Computed values

When Al2NiAg (space group #10) is calculated with DFT-PBEsol (remark: doubtful: it includes the strain energy of another functional's geometry), the energy of mixing from AlAg and AlNi in the R-3m structure is 65.16 meV/atom.